Simulation summary

r2SCAN run on orthorhombic BaCaAu3 (Cmcm, orthorhombic), (001) face, top layer BaCaAu3, then BaCaAu3 finished: E_surf = 0.72 J/m2
r2SCAN run on calcite-type GaBO3, (10-14) face, top layer O, then GaBO finished: E_surf = 0.88 J/m2